Calculated properties

We ran r2SCAN+rVV10 on AgAuBr₄ [#15] and found that its ΔE_f is -0.29 eV atom⁻¹.
We ran r2SCAN+rVV10 on C₁₆H₂₀O [#2] and found that its ΔE_f is -0.12 eV atom⁻¹.
When YPoBr [#59] is calculated with r2SCAN+rVV10, the ΔE_f is -1.67 eV atom⁻¹.
When NaTi₅Se₈ [#12] is calculated with DFT (r2SCAN), the ΔE_f is -1.36 eV atom⁻¹.